Within r²SCAN+rVV10, an isolated slab of 10 cation layers cleaved from bulk rutile GeO2 (P42/mnm) along the (100) plane (clean surface) (remark: not checked against measurements) is found to have a separation of cation layers 1 and 2 (layer 1 outermost, mean of the two faces) of 2.203 Å, a separation of cation layers 2 and 3 (layer 1 outermost, mean of the two faces) of 2.208 Å, a separation of cation layers 3 and 4 (layer 1 outermost, mean of the two faces) of 2.206 Å, a separation of cation layers 4 and 5 (layer 1 outermost, mean of the two faces) of 2.205 Å and a separation of cation layers 5 and 6 (layer 1 outermost, mean of the two faces) of 2.205 Å. the addition reaction OsO4 + HCHO → OsO2(HCOO)(OH) in the gas phase was studied in ωB97X-D3(BJ), where its net atomic charge of Os in the product from Hirshfeld population analysis equals 0.77 e and its net atomic charge of C in the product from Hirshfeld population analysis equals 0.19 e. AlCp adsorbed on Al-terminated RuAl(100) was studied in detailed balance with unit sticking on rev-vdW-DF2 (remark: this method missed its lab check on binding energies), where its base-10 logarithm of the desorption rate constant in s⁻¹ at 200 °C equals 6.9, its base-10 logarithm of the desorption rate constant in s⁻¹ at 300 °C equals 8.4 and its base-10 logarithm of the desorption rate constant in s⁻¹ at 400 °C equals 9.3. Within ωB97M-V//r²SCAN+rVV10, the reaction SiH3* + H* → SiH4(g) (recombinative desorption) at an adatom and the nearest rest atom (N-SiH3 and Ga-H) on otherwise H-passivated GaN(0001) slab with the 2×2 N-adatom structure (1.05 nm² surface cell) (remark: r2SCAN+rVV10 missed its lab check on barriers) is found to have a forward reaction barrier, E_a,fwd of 3.19 eV, a ΔE‡_rev (adsorbed products) of 0.02 eV and an overall activation energy, largest rise from any state to a later one, with desorption included of 3.72 eV. Within r²SCAN, an O atom (bonded to 2 In and 2 Zn at 2.05 to 2.19 Å) in a-In-Zn-O (cation ratio In:Zn = 2:1) (pristine, quenched model 2) (remark: such values missed their lab check; a learned potential made the glass) is found to have a ¹⁷O quadrupole coupling C_Q (eQV_zz/h) of -3.60 MHz and an electric field gradient asymmetry parameter of 0.05. Si in place of Hf paired with a vacancy of O at the 180° domain wall on (010) in polar orthorhombic (Pca21) Hf0.5Zr0.5O2 (with the tetragonal pattern reversed and the polar layers in register, which is locally Pbca, cations ordered in planes that alternate along c, charge 0, defect at (0, 0, 0) and (0.25, -0.25, -0.25) of the non-polar parent's cell, 3-fold O site, one defect per 53 Å² of wall, wall moving with oxygen crossing the cation plane) was studied in r²SCAN on r²SCAN+rVV10 geometries (remark: not checked against measurements; the defect partly reverses its neighbours; a lower path may be missing; an upper bound), where its migration barrier for the domain-wall step through the defect, easier direction equals 0.355 eV, its domain-wall step barrier through the defect, harder direction equals 0.885 eV, its highest overall energy barrier for domain-wall motion past the defect in the easier direction equals 1.695 eV and its overall energy barrier for the domain wall to pass the defect, harder direction equals 1.759 eV. Within scalar-relativistic CCSD(T), an isolated Sc⁰–Ga⁰ atom pair (lowest electronic state found, relative to the separated-atom limit) (remark: not checked against measurements) is found to have an E_int at R = 1.8 Å of 3.971 eV, an E_int at R = 2 Å of 1.616 eV, an E_int at R = 2.2 Å of 0.136 eV and an E_int at R = 2.4 Å of -0.574 eV. An In atom (bonded to 5 O at 2.05 to 2.23 Å) in low-density amorphous structure of InGaZnO4 at 5.24 grams per cubic centimetre (pristine, quenched model 8) was studied in r²SCAN with semicore states (remark: such values missed their lab check, which had only other elements; a learned potential made the glass), where its C_Q (e²qQ/h) of ¹¹⁵In equals 270 MHz.